AgScP2S6 in P-31c; HSE06+D3; theoretical minimum direct band gap 2.98 eV; crystal density 3.35 g/cm3; decomposition energy (negative if stable) -38 meV atom⁻¹
Cl4CuGa in P-42c; HSE06+D3; E_form -1.11 eV per atom
AsCl2Sc3Se2 in Immm; r2SCAN; electron effective mass 0.72 mₑ
HfSc2Se4 in Cmmm; r2SCAN+rVV10; photon-energy span of the hyperbolic band 0.00 eV; C* 18; CIELAB lightness 50; a* -8; yellowness (b*) -16; smallest principal plasma frequency ħω_p 3.72 eV
Bi2BrS4Y in C2/m; r2SCAN+rVV10; lowest optical phonon frequency at Γ 39 cm⁻¹; highest zone-centre vibrational frequency including the LO shift 304 cm⁻¹; mean wavenumber of the polar vibrational modes 56 cm⁻¹
C5Ta4Tb in R-3m; PET-OMat, quasi-harmonic to first order, on a structure that the potential relaxed and DFT didn't; linear thermal expansion coefficient αc at 300 K calculated with a machine learning interatomic potential 9.4 ppm/K
Cl4K3Tl in Pm-3m; HSE06; theoretical energy band gap 4.03 eV
Pt2Te3 in R-3m; r2SCAN+rVV10, from the Fermi surface; average Drude plasma frequency 3.59 eV
Cl2CuY2 in P-3m1; a learned potential, on a structure that the potential relaxed and DFT didn't; volume after relaxation with a machine-learning interatomic potential instead of DFT 24.81 Å³ per atom; ΔEf with both energy and relaxation from an ML potential instead of DFT -1.424 eV per atom; ML-potential decomposition energy (negative if stable, structure relaxed by the potential and not by DFT) 106 meV atom⁻¹
Br2H2Th in P-3m1, start: r²SCAN; GW (G₀W₀@r2SCAN); theoretical energy band gap 4.12 eV
AgAuBr2 in C2/m; HSE06 with spin-orbit coupling; theoretical energy band gap 2.82 eV
Cr2NiS4 in C2/m; r2SCAN+rVV10; V/N 15.9 Å³ per atom